Computed values

Q: What does PET-OMat-S (machine-learned potential) give for monoclinic WPt₂S₄Te₂ [C2/m]?
A: The lowest optical phonon at the zone centre (negative if imaginary) is 39.35 cm⁻¹.

Q: What does PBEsol give for orthorhombic Ge₂N₂O [Imm2]?
A: The lowest optical phonon at the zone centre (negative if imaginary) is 178.2 cm⁻¹, the mean electronic relative permittivity is 4.148 and the long-wavelength refractive index (mean over directions) is 2.037.
In experiments on Ge2N2O (phase not stated), the refractive index is 1.8 (film, GeO2 layer nitrided by long ammonia anneal).

Q: What does r2SCAN give for rhombohedral In₄Cd₃ [R-3m] (external pressure of 4.5 GPa)?
A: The density is 8.201 g/cm³, the mean distance to the nearest neighbour is 3.082 Å and the change in volume is -8.892 %.

Q: What does PBEsol give for orthorhombic Ba₂Sr₂Se₃Te [Pmmm]?
A: The volume is 34.5 Å³ per atom.

Task: estimate the PET-OMat-S (machine-learned potential) result for tetragonal Mn₂IrNi₃Ga₂ [P-4m2].
Answer: lowest optical phonon at the zone centre (negative if imaginary) 117.1 cm⁻¹

Q: What does r2SCAN give for tetragonal MnAg₇ [I4/mmm]?
A: The density of states within about 0.4 eV of the Fermi level is 0.311 states/eV per atom and the largest spin moment on one atom is 4.291 μB.

Q: What does vdW-DF-C09 give for orthorhombic CuO₂F [C222₁]?
A: The density of states within about 0.2 eV of the Fermi level is 0.215 states/eV per atom.

Q: What does PBEsol give for rhombohedral PtP [R-3m] (biaxially strained by -3% in the (0001) plane)?
A: The volume is 16.1 Å³ per atom.

Q: What does LAK give for orthorhombic Sn₂Si₃ [Imma]?
A: The theoretical smallest direct gap is 0.196 eV.

Task: estimate the HSE06 result for tetragonal MgAg₂ZrSe₄ [I-4] (biaxially strained by +1.2% in the (001) plane).
Answer: electron effective mass 0.69 electron masses

Q: What does HSE06 give for RuPt4NiSi4 [Amm2]?
A: The volume is 14.1 Å³ per atom.

Q: What does PBEsol give for trigonal Ga₆NSb₅ [P3m1]?
A: The volume is 25.7 Å³ per atom.

Task: estimate the PBEsol result for Sr4Ga2C [I41/amd].
Answer: volume 29.3 Å³ per atom

Task: estimate the MACE-MPA-0 (machine-learned potential) result for MnRu4Si3 [I4/mmm] (on the lattice of MnRu4Ge3).
Answer: shear modulus (Hill average) 95.80 GPa, Young's modulus (Hill average) 244.3 GPa, Poisson's ratio (Hill average) 0.275, longitudinal speed of sound in a polycrystal 6.138 km/s, transverse speed of sound in a polycrystal 3.418 km/s and elastic Debye temperature 472.9 K

Task: estimate the MS-PBEl result for hexagonal Mg₂NiAl [P6₃/mmc] (+0.75% uniaxial deformation along [1-100]).
Answer: density of states within about 0.2 eV of the Fermi level 0.343 states/eV per atom

Task: estimate the PBEsol result for tetragonal Cs₂WF₅ [P4/mmm].
Answer: volume 21.8 Å³ per atom

Task: estimate the PBEsol result for tetragonal CrAuPd₆ [P4/mmm] (remark: not the ground state).
Answer: magnetic moment 0.31 μB per atom

Q: What does BEEF-vdW give for orthorhombic Cs₃RbIr₂Cl₂Br₁₀ [Pmm2] (external pressure of 2 GPa)?
A: The density of states within about 0.4 eV of the Fermi level is 0.633 states/eV per atom, the spin polarisation near the Fermi level is -34.39 % and the largest spin moment on one atom is 0.567 μB.

Task: estimate the rev-vdW-DF2 result for A15 V₃Sn [Pm-3n] (-1.5% equibiaxial strain in (111), other strain components zero) (remark: doubtful: the average over energy may be far from the value at the Fermi level itself, and can even change the other way).
Answer: density of states within about 0.2 eV of the Fermi level 1.605 states/eV per atom

Task: estimate the r²SCAN+rVV10 result for cubic VCu₇ [Fm-3m].
Answer: formation energy 0.11 eV per atom

Task: estimate the PET-MAD-S 1.6 (machine-learned potential) result for W2AlC [P63/mmc].
Answer: formation energy 0.01 eV per atom

Task: estimate the HSE06 result for tetragonal TlAlPAs [I4₁md].
Answer: theoretical band gap 0.00 eV

Task: estimate the PBEsol result for tetragonal Ti₂FeIr₂PdZn₂ [P-4m2].
Answer: density of states within about 0.2 eV of the Fermi level 0.194 states/eV per atom, shear modulus (Hill average) 87.10 GPa, Young's modulus (Hill average) 230.8 GPa, elastic constant C11 351.9 GPa, elastic constant C12 120.1 GPa and elastic constant C13 191.8 GPa

Q: What does SOGGA give for PbAgTeF [P4/nmm] (remark: without LO-TO splitting)?
A: The highest zone-center phonon is 226 cm⁻¹.